Calculated properties

- Cu2BiSbS2Cl4 [#38]: HSE06 (remark: doubtful: it includes the strain energy of another functional's geometry) energy of formation -0.61 eV/atom
- tin [#166]: HSE12s density of states within about 0.2 eV of the Fermi level 0.512 states/eV per atom, mean Fermi velocity 13.40 10⁵ m/s